We ran PBEsol on HSE06 geometries on a pair made of the F interstitial and the C interstitial (F$_{i}$–C$_{i}$) in silicon (charge 0, spin 1/2, about Cs symmetry, nucleus: Si with 1 C at 1.85 Å and 3 Si at 2.34 to 2.46 Å, 1.85 Å from the atom with the most spin) (remark: sensitive to the k-mesh) and found that its ∫(ρ↑ − ρ↓) dV over the atom's Voronoi cell is 0.019 electrons.